Calculated properties

We ran DFT (r2SCAN) on hafnium incorporated on the gallium sublattice (HfGa) in Ga3AlP4 [P-43m] (alloy with ordered site occupancies) and found that its Q_Bader(Hf), q = +1 is 1.94 e.